With r²SCAN, we obtain for a neutral missing arsenic atom (v<sub>As</sub>) (site 2 of 2) in Rb<sub>2</sub>As<sub>3</sub> (space group Fmmm, No. 69) (periodic cell with 30 atoms) an average outward relaxation of the first-neighbor shell around the defect of -0.902 Å and a maximum atomic displacement in the host lattice of 1.464 Å.
With r²SCAN, we obtain for neutral antisite gallium on the silver sublattice (Ga<sub>Ag</sub>) in Ag<sub>2</sub>InGaTe<sub>4</sub> (space group I-42m, No. 121) (periodic cell with 32 atoms) an average outward relaxation of the first-neighbor shell around the defect of -0.046 Å and a maximum atomic displacement in the host lattice of 0.079 Å.
With r²SCAN, we obtain for a neutral missing copper atom (v<sub>Cu</sub>) in La<sub>2</sub>Cu<sub>3</sub>Al (space group P6<sub>3</sub>/mmc, No. 194) (periodic cell with 36 atoms) an average outward relaxation of the first-neighbor shell around the defect of 0.019 Å and a maximum atomic displacement in the host lattice of 0.247 Å.
With r²SCAN, we obtain for a neutral missing gallium atom (v<sub>Ga</sub>) in Mg<sub>5</sub>Rh<sub>4</sub>Ga<sub>2</sub> (space group P-1, No. 2) (periodic cell with 33 atoms) an average outward relaxation of the first-neighbor shell around the defect of -0.053 Å and a maximum atomic displacement in the host lattice of 0.396 Å.
Calculations on a neutral Co vacancy in Ti5Co (space group P63/mmc) (36-atom cell) with r²SCAN yield an average outward relaxation of the first-neighbor shell around the defect of -0.114 Å and a maximum atomic displacement in the host lattice of 0.522 Å.
Calculations on neutral antisite gallium on the aluminum sublattice (Ga<sub>Al</sub>) in chalcopyrite GaAlAs<sub>2</sub> (periodic cell with 40 atoms) with r²SCAN yield an average outward relaxation of the first-neighbor shell around the defect of 0.001 Å and a maximum atomic displacement in the host lattice of 0.003 Å.
Calculations on a neutral Cd vacancy (site 3 of 4) in Cd7ZnS8 (space group Imm2) (32-atom cell) with r²SCAN yield an average outward relaxation of the first-neighbor shell around the defect of 0.100 Å and a maximum atomic displacement in the host lattice of 0.255 Å.
Calculations on a neutral missing nitrogen atom (Va<sub>N</sub>) in TaVN (space group P3m1, No. 156) (periodic cell with 27 atoms) with r²SCAN yield an average outward relaxation of the first-neighbor shell around the defect of 0.057 Å and a maximum atomic displacement in the host lattice of 0.127 Å.
With PBEsol, we obtain for a neutral Ti vacancy (5-fold site) in Ca4Ti4O11 (space group Pm) (38-atom cell) an average outward relaxation of the first-neighbor shell around the defect of 0.103 Å and a maximum atomic displacement in the host lattice of 0.713 Å.
With r²SCAN, we obtain for a neutral missing silicon atom (v<sub>Si</sub>) in ScHf<sub>5</sub>Si<sub>4</sub> (space group P4/m, No. 83) (periodic cell with 40 atoms) an average outward relaxation of the first-neighbor shell around the defect of 0.005 Å and a maximum atomic displacement in the host lattice of 0.043 Å.
Calculations on a neutral Fe vacancy in FeCo3PtNi3 (space group R-3m) (32-atom cell) with PBEsol yield an average outward relaxation of the first-neighbor shell around the defect of -0.021 Å and a maximum atomic displacement in the host lattice of 0.026 Å.
Calculations on a neutral missing rubidium atom (v<sub>Rb</sub>) in CsRbH<sub>2</sub> (space group P4/mmm, No. 123) (periodic cell with 32 atoms) with r²SCAN yield an average outward relaxation of the first-neighbor shell around the defect of 0.154 Å and a maximum atomic displacement in the host lattice of 0.396 Å.